r2SCAN meta-GGA gives Ba2SrLa4O9 (space group R3) a calculated band gap of 3.48 eV. r²SCAN+SOC gives mercury substituting for zinc (Hg_Zn) (site 2 of 3) in Sr₂Zn₄In₃Ge (space group No. 21) (1 in 12) a density of states within about 0.4 eV of the Fermi level of 0.341 states/eV per atom.